Computed values

Fm-3m RbBr(100)/Fm-3m KI(100) by r2SCAN+rVV10 => W_sep 0.326 J/m2, shortest interfacial contact distance 3.36 angstrom, interfacial dipole -0.653 eV